Simulation summary

- ordered Ga₀.₅Al₀.₅Sb [R3m, No. 160]: r²SCAN electronic permittivity by r2SCAN 12.28